a-InGaZnO4 at a low density of 5.53 g/cm³, O atom (bonded to 2 Ga and 1 Zn; 2.92 Å from the defect) at interstitial H (charge -1; as a hydroxyl; nearest metals Zn at 2.6 Å, In at 2.8 Å, Ga at 2.9 Å, Ga at 2.9 Å and In at 3.1 Å) | LAK on r2SCAN geometries (remark: such values missed their lab check; a learned potential made the glass; it may ionize in a larger cell; metals trap two of the electrons, and in HSE06 such forms are almost never as stable as charge +1) | quadrupole coupling C_Q of ¹⁷O -4.98 MHz
a-Si3N4 with 4.3 NH2/nm² and 4.3 NH/nm², reaction N-H* + RuCpEt(CO)2 → N-Ru(C5H5)(CO)2* + C2H6 (RuCpEt(CO)2 = dicarbonyl(cyclopentadienyl)(ethyl)ruthenium), 1.16 nm² of surface per supercell | r2SCAN+rVV10 (remark: this method missed its lab check on barriers; its edge-sharing tetrahedra may be unusually reactive; one patch of a glass that a learned potential made; the slab has a lower form) | activation barrier (from the adsorbed state) 2.24 eV | transition-state energy (relative to the separated reactants) 1.43 eV
perovskite SrHfO3 with 6 Ca for Sr in 8 formula units, one quasi-random cell, stress-free, space group P21/m | PBEsol (remark: not checked against measurements) | lowest zone-center optical phonon (40-atom cell, no LO-TO splitting) 58 cm-1 | highest zone-center optical phonon (40-atom cell, no LO-TO splitting) 795 cm-1
Al at the symmetric (11-22)[1-100] tilt GB in Ru (hcp), on Ru sites, solute coverage 1.06 atoms/nm² | PBEsol + Landauer transport (remark: the same calculation in r2SCAN missed its lab check on pure metals' clean boundaries; may not be converged) | specific resistance added to the clean boundary's 0.094 fΩ m² | specific resistance 0.487 fΩ m² | mean electron reflection probability 44.9 % | Landauer conductance per area 0.9213 ×10¹⁵ S/m²
non-crystalline In2O3, O atom (bonded to 3 In; 3.81 Å from the defect) (the lower in coupling of 2 such) at interstitial H (charge -1; as a hydroxyl; nearest metals In at 2.6 Å, In at 2.7 Å, In at 2.8 Å, In at 2.8 Å and In at 3.1 Å) | HSE06 on r2SCAN geometries (remark: such values missed their lab check; a learned potential made the glass; it may ionize in a larger cell; metals trap two of the electrons, and in HSE06 such forms are almost never as stable as charge +1; includes a lasting rearrangement of the glass) | quadrupole coupling C_Q of ¹⁷O 3.57 MHz
a-Al2O3 slab with 7.2 surface OH per nm², reaction O-H* + AsH3 → O-AsH2* + H2, 1.11 nm² of surface per supercell | rev-vdW-DF2//r2SCAN+rVV10 (remark: r2SCAN+rVV10 missed its lab check on barriers; a lower path may exist; one patch of a glass that a learned potential made; the slab has a lower form) | activation barrier (from the adsorbed state) 1.82 eV | transition-state energy (relative to the separated reactants) 1.47 eV
Au [Fm-3m], free-standing 1.17 nm thick (110) film, 8 atomic layers | PBEsol on rescaled r2SCAN geometries | density of states at the Fermi level 0.302 states/(eV atom)
an O vacancy near the interface of amorphous SiO2 on amorphous InGaZnO4 (model 2), 1.2 Å into the amorphous InGaZnO4 from interface 1, at a site bonded to 1 In + 2 Zn, Fermi level at the VBM of amorphous InGaZnO4, against O2 molecules | HSE06 (remark: one site in one model; the defect moves or rebonds away from this site; a nearby site is lower; not converged with the cell's size; a lower structure may be missing; not checked against measurements) | formation energy (charge +2) -2.12 eV